Computed values

Calculations on the reaction HfCl4 → HfCl3* + Cl* (opening one of the surface's Si-O bonds) on dried amorphous SiO2, with strained, exposed Si and 1.4 free OH per nm² (1.45 nm² cell, gas at 10 Pa) with transition-state theory on rev-vdW-DF2//r2SCAN+rVV10 (remark: this method missed its lab check on sticking probabilities; a higher saddle may lie on the way; one patch of a glass that a learned potential made; the slab has a lower form) yield an Arrhenius activation energy of the surface reaction starting from the adsorbed state at 250 °C of 0.39 eV, a log10 of the surface reaction rate constant relative to the adsorbed state, k in s⁻¹, T = 250 °C of 9.1, a log10(k<sub>rev</sub>/s⁻¹) at 250 °C of -7.0 and a base-10 logarithm of the reactive sticking coefficient, 250 °C of -0.1. With transition-state theory on HSE06-D3(BJ)//r2SCAN+rVV10, we obtain for the reaction HfCl4 → HfCl3* + Cl* at a full inhibitor layer of hexafluoroacetylacetone (enol) (bound by Hhfac + OH* → C5HO2F6* + H2O; 2.5 per nm²), less one molecule per cell, on amorphous HfO2 with 6.7 OH per nm² (1.19 nm² cell, gas at 10 Pa) (remark: not checked against measurements; one patch of a glass that a learned potential made; the product can fall back, so it assumes a further step that takes 1 s; the reference layer relaxed to a lower form; with estimated vibrations) a lg(r<sub>net</sub> / s⁻¹) per site, competing pathways excluded, T = 150 °C of 3.3, a lg(r<sub>net</sub> / s⁻¹) per site, competing pathways excluded, T = 250 °C of 2.7 and a lg(r<sub>net</sub> / s⁻¹) per site, competing pathways excluded, T = 350 °C of 1.9. With transition-state theory on optB88-vdW//r2SCAN+rVV10, we obtain for the reaction Hf(NMe2)4 → C8H23HfN4* + H* (by C-H scission; Hf(NMe2)4 = tetrakis(dimethylamido)hafnium) at a full inhibitor layer of butanoic acid (bound by nPrCOOH → C4H7O2* + ½ H2; 6.1 per nm²), less one molecule per cell, on Cu (111), bare (1.48 nm² supercell, gas pressure 10 Pa) (remark: not checked against measurements; a product has no bond to the surface, and might desorb; an unconfirmed saddle; the inhibitors move aside, over an unknown barrier; with estimated vibrations) a log10(k<sub>rev</sub>/s⁻¹) at 250 °C of 3.2. Calculations on the reaction [C6H5S]* + Mo(CO)6 → [C6H5S]Mo(CO)5* + CO at a full inhibitor layer of benzenethiol (bound by PhSH → C6H5S* + ½ H2; 2.8 per nm²), less one molecule per cell, on bare TiN(100) surface (1.78 nm² periodic slab model) with optB88-vdW//r2SCAN+rVV10 (remark: not checked against measurements; its electronic state is in doubt) yield an E<sub>a</sub> from the adsorbed state of 1.31 eV. Calculations on tetrakis(ethylmethylamido)hafnium adsorbed on H/Ru(0001) (θ = 1 ML, fcc hollows) (1.01 nm² periodic slab model) with RPBE//r2SCAN+rVV10 (remark: not checked against measurements; crowded by its periodic images) yield an adsorption energy for molecular (undissociated) adsorption, negative if favourable of 0.90 eV. With transition-state theory on rev-vdW-DF2//r2SCAN+rVV10, we obtain for the reaction C6H5S* + H2 → PhSH + H* at a full inhibitor layer of benzenethiol (bound by PhSH → C6H5S* + ½ H2; 2.0 per nm²) on W (110), bare (1.48 nm² supercell, gas pressure 10 Pa) (remark: r2SCAN+rVV10 missed its lab check on layers' densities and losses; a lower path may exist; the products lie above the transition state) an Arrhenius activation energy of the surface reaction starting from the adsorbed state at 250 °C of 0.97 eV, a log10 of the surface reaction rate constant relative to the adsorbed state, k in s⁻¹, T = 250 °C of 0.7 and a base-10 logarithm of the reactive sticking coefficient, 250 °C of -31.4.